rev-vdW-DF2 gives tetragonal CdHg4Se2Te3 (#119) a formation energy of -0.1 eV per atom.
MS-PBEl predicts that monoclinic Ba2AuIn3 (#8) (remark: doubtful: it includes the strain energy of another functional's geometry) has a formation energy of -0.6 eV per atom.
PET-MAD-S 1.6 (machine-learned potential) predicts that tetragonal ordered Ga0.8Al0.2N (#119) has a formation energy of -0.9 eV per atom.
In experiments on Rb2SnCl6 (Fm-3m), the formation enthalpy is -1529 kJ/mol (single crystal, 298 K). DFT-LDA predicts that vacancy-ordered double perovskite Rb2SnCl6 (#225) has a formation energy of -1.7 eV per atom.
SCAN gives orthorhombic Cs2Pt3Te4 (#69) (remark: doubtful: it includes the strain energy of another functional's geometry) a formation energy of -0.8 eV per atom.
TM gives hexagonal YAgAs (#187) a formation energy of -0.7 eV per atom.
r2SCAN+D3(BJ)-ATM gives rhombohedral Pt3S8 (#148) a formation energy of -0.3 eV per atom.
r2SCAN+SOC gives tetragonal BaPtTe (#109) a formation energy of -1.2 eV per atom.
DFT (r2SCAN) predicts that orthorhombic ScAgTiS4 (#74) has a formation energy of -1.5 eV per atom.
DFT-LDA predicts that triclinic CaAg2SiSeS3 (#1) (remark: doubtful: it relaxed to a cell whose proportions differ from the given one's by over 8%) has a formation energy of -0.9 eV per atom.
vdW-DF3-opt1 gives tetragonal VPd2Cu (#123) a formation energy of -0.2 eV per atom.
LDA+SOC predicts that Ti2Ir (I4/mmm) (remark: doubtful: it includes the strain energy of another functional's geometry) has a formation energy of -0.7 eV per atom.
PBEsol+D3(BJ) gives CaMgS2O8 (P-3m1) (remark: doubtful: it includes the strain energy of another functional's geometry) a formation energy of -2.2 eV per atom.
DFT (r2SCAN) predicts that cubic WFe2 (#227) has a formation energy of 0.1 eV per atom.
SevenNet-0 (machine-learned potential) predicts that tetragonal Mg6HgO7 (#139) has a formation energy of -2.3 eV per atom.
DFT (PBEsol) gives tetragonal ordered Ge0.2Si0.8C (#82) a formation energy of -0.1 eV per atom.